Simulation summary

RhH(PF3)4 on P-precovered Rh(111) (5.1 P/nm²) (1.57 nm² cell) was studied in rev-vdW-DF2, where its d_max(Rh-P) within the adsorbate equals 2.25 angstrom, its d_max(F-P) within the adsorbate equals 1.58 angstrom and its Rh–H bond length in the adsorbate equals 1.61 angstrom.